DFT results

## Zr5HfN6 (C2/m), carbon substitutional on nitrogen (next to 6 Zr), dopant: C, 8.33%
DFT (r2SCAN) results
DOS within ~0.4 eV of E_F: 0.306 states/eV per atom

## ReMo2WS8 (Pm)
DFT (LDA) results
remark: doubtful
DOS within ~0.4 eV of E_F: 0.329 states/eV per atom

## Al2InN2P (P3m1), carbon substitutional on nitrogen (next to 3 Al and 1 In), dopant: C, 12.5%
DFT (r2SCAN) results
DOS within ~0.4 eV of E_F: 0.084 states/eV per atom

## Ti6C5N (C2/m)
DFT (LDA) results
DOS within ~0.4 eV of E_F: 0.197 states/eV per atom

## La3Co4Sn13 (Pm-3n)
DFT (PBE) results
remark: doubtful
DOS within ~0.4 eV of E_F: 0.407 states/eV per atom

## Ru2Mn4SiGe (P-4m2)
DFT (PBE) results
remark: doubtful
DOS within ~0.4 eV of E_F: 0.484 states/eV per atom
maximum atom-resolved spin moment: 2.649 Bohr magnetons

## cobalt(II) selenide (P-3m1), antimony substitutional on cobalt, 1 out of 18
DFT (r2SCAN) results
DOS within ~0.4 eV of E_F: 0.450 states/eV per atom
near-E_F spin polarization: 27.33 %
maximum atom-resolved spin moment: 1.491 Bohr magnetons

## RuO2 (Pa-3)
DFT (r2SCAN) results
DOS within ~0.4 eV of E_F: 0.453 states/eV per atom

## Ti2PtNiSi4 (Pm), Bi substituting for Si (site 2 of 4), 25% Bi
RPBE results
DOS within ~0.4 eV of E_F: 0.708 states/eV per atom

## ZrHfN2 (P-3m1)
DFT (PBE) results
DOS within ~0.4 eV of E_F: 0.305 states/eV per atom

## ZrHf3C3N (R3m), chlorine substitutional on carbon (site 3 of 3), 1 out of 12
AM05 results
DOS within ~0.4 eV of E_F: 0.232 states/eV per atom

## AuPt (P-6m2), mercury substitutional on gold, 1 out of 18
DFT (PBEsol) results
DOS within ~0.4 eV of E_F: 0.554 states/eV per atom